| compound | system | theory | remark | C_Q(¹¹⁵In) [MHz] |
|---|---|---|---|---|
| glassy InGaZnO<sub>4</sub> | In atom (bonded to 6 O at 2.10 to 2.24 Å), quenched sample no. 3, free of defects | HSE06 on r²SCAN geometries | such values missed their lab check, which had only other elements; a learned potential made the glass | -152 |